Calculated properties

With PBE0-D3(BJ)//ωB97X-D3(BJ), we obtain for the gas-phase abstraction Rh(MeCp)(chd) + Br → Rh(cyclo[C(CH2)CHCHCHCH])(chd) + HBr (chd: 1,3-cyclohexadiene) (remark: the same calculation in ωB97M-V missed its lab check on transition metals' reaction enthalpies) an enthalpy of reaction at 298 K of 10.0 kJ/mol.

With DFT-r2SCAN, we obtain for Ba on Hf's site next to Ta on Hf's site in monoclinic HfO2 [P21/c] (net spin 1 μB at charge +2 and 0 μB at charge +1) (remark: one charge would lose its carrier to a band; such energies were too low in their lab check) a vertical photoluminescence energy for electron capture at charge +2 of 3.49 eV.

With DFT-r2SCAN, we obtain for cubic cadmium(II) selenide [F-43m] (under [111] uniaxial tensile stress) a frequency of the softest non-translational phonon mode in a small supercell under 15% tensile strain (negative values denote imaginary modes) of 0.97 THz.

With BEEF-vdW + harmonic transition-state theory on rescaled rev-vdW-DF2 geometries and vibrations, we obtain for inward transport of boron atoms at the (110)-oriented copper surface (B coverage 1.8 atoms/nm², from the most stable surface site to the most stable subsurface site up to 2.15 Å deep) (remark: not checked against measurements; the saddle leads to a state with a displaced host atom) a log₁₀ k (T = 200 °C, k in s⁻¹) of 10.5, a log₁₀ k (T = 300 °C, k in s⁻¹) of 10.9 and a log₁₀ k (T = 400 °C, k in s⁻¹) of 11.2.

With r²SCAN with a full core hole, we obtain for an O atom (neighbours Ga at 1.82 Å (which has 4 O), Zn at 1.98 Å (4 O), In at 2.06 Å (4 O)) in a-In–Ga–Zn–O with cation ratio In:Ga:Zn = 1:3:6 (pristine structure from quench run 7, 1 eV line broadening, absolute energy scale set by the measured peak of ZnO) (remark: such values missed their lab check; a learned potential made the glass) an O K-edge XANES onset energy at σ = 0.25 Mb of 532.02 eV, an O K-edge absorption centroid position in the 528–548 eV window of 538.44 eV, an O K-edge NEXAFS peak position (1st of 2) of 534.1 eV and an energy position of oxygen K-edge XANES peak 2 of 2 of 535.9 eV.

With DFT-r2SCAN, we obtain for an O atom (bonded to 1 Ga and 2 Zn; 2.43 Å from the defect) at an O vacancy (charge +2; the missing O was bonded to 4 Zn; nearest metals Zn at 2.0 Å, Zn at 2.2 Å, Zn at 2.6 Å, Zn at 2.9 Å and Zn at 3.3 Å) in amorphous Ga-Zn oxide (Ga:Zn = 1:5) (remark: such values missed their lab check; a learned potential made the glass) a nuclear quadrupole coupling constant C_Q of ¹⁷O of 4.49 MHz and an asymmetry η$_{Q}$ of the quadrupole coupling tensor of 0.47.

With r²SCAN+rVV10, we obtain for a surface O atom (bonded to Ir, and to Ti of the adsorbate; 0.7 Å above the adsorbate-free surface's top heavy atom) beside intact adsorbed TiF4 on Ir(111)-(2×2)-O (θ = 1/4, fcc sites) (adsorbate coverage of 0.98 per nm²) (remark: partly dissociated, with a bond stretched by over 18%; a bond of the surface opens) an O-Ir bond distance of 1.97 Å and an O–Ti bond length to the adsorbate of 1.77 Å.

Calculations on the O–H complex (O$_{P}$–H$_{i}$) in zinc blende gallium monophosphide [F-43m] (charge 0, C3v symmetry, local vibrational mode: the 3rd highest of 4, shared by the defect's O and H, 2-fold degenerate) with DFT-r2SCAN (remark: the cell may be too small) yield a harmonic wavenumber of 434 cm⁻¹, a harmonic mode frequency ω (64-site supercell, Brillouin zone sampled at one point) of 442 cm⁻¹ and a harmonic frequency ω with the defect oxygen atom labeled as ¹⁸O instead of ¹⁶O of 419 cm⁻¹.

Calculations on S trapped at a vacancy of Si in RhSi [Pnma] (S next to 6 Rh and 2 Si, including the vacancy's formation, S taken from H2S with release of H2, removed Si referred to the pure element) with RPBE on rescaled r²SCAN geometries (remark: not checked against measurements) yield a heat of solution without zero-point correction of 1.84 eV and a ZPE-corrected solution energy (ZPE from r2SCAN) of 1.76 eV.

Calculations on a surface Si atom (bonded to N and 2 Si, and to O of the adsorbate; 1.6 Å below the adsorbate-free surface's top heavy atom) beside reacted HCOOH (inserted into a surface Si-Si bond) on Si(100)-(2×1):H,NH$_{2}$ with one of each on every dimer and all NH$_{2}$ along the same edge of the row (adsorbate coverage of 0.85 per nm²) with r²SCAN on r²SCAN+rVV10 geometries (remark: other products may be lower) yield an atoms-in-molecules (AIM) charge on Si in the ground state of 1.60 e and a q$_{Bader}$(Si) with the core hole (hole charge included) of 0.79 e.

Calculations on gaseous BaF (name: barium monofluoride) with binary-encounter-Bethe (BEB) theory on G0W0 levels//ωB97X-D3(BJ) (remark: not checked against measurements; too low, as an outer core shell is left out) yield a Maxwellian electron-impact ionization rate coefficient at T$_{e}$ = 2 eV of 6.4e-15 m³/s, a Maxwellian electron-impact ionization rate coefficient at T$_{e}$ = 3 eV of 1.8e-14 m³/s, a Maxwellian electron-impact ionization rate coefficient at T$_{e}$ = 5 eV of 4.7e-14 m³/s and a Maxwellian electron-impact ionization rate coefficient at T$_{e}$ = 10 eV of 1.1e-13 m³/s.

Calculations on a Mn atom occupying an Al lattice site in w-aluminium nitride (charge +1, spin 3/2, about Cs symmetry, nucleus: Al with 4 N at 1.87 to 1.89 Å, 3.16 Å from the atom with the most spin, mean of 2 alike) with DFT-HSE06 yield a ²⁷Al nuclear quadrupole coupling constant (NQCC) of -2.47 MHz, an asymmetry of the EFG tensor of 0.86, a N↑ − N↓ in the atom's Voronoi cell of 0.013 electrons, a PAW-sphere s spin population of the atom of 0.002 electrons, a site-projected net spin of p character (PAW sphere) of 0.004 electrons and a d contribution to the site's PAW-sphere spin magnetisation of 0.003 electrons.